r²SCAN gives Ge₂Si₂TiW (space group F222) a DOS near EF (about ±0.4 eV) of 0.314 states/eV per atom, a GH of 108.7 GPa, a VRH Young's modulus of 263.9 GPa, a Poisson's ratio νH in the Hill approximation of 0.214, a polycrystalline longitudinal sound velocity of 6.032 km/s and a shear sound speed (polycrystalline) of 3.637 km/s.

r²SCAN predicts that GeSnC3 (space group Imm2) has a DOS near EF (about ±0.4 eV) of 0.125 states/eV per atom.

HSE06 predicts that the Ga_{Sb} defect in Mg₃Pd₄Sb (space group R3̄m) (site fraction 1/4) has a DOS near EF (about ±0.4 eV) of 0.248 states/eV per atom.

optB88-vdW gives the In_{Si} defect in ordered ZrSiTe₀.₅Se₀.₅ (space group P4mm) (site fraction 1/8) a DOS near EF (about ±0.4 eV) of 0.256 states/eV per atom.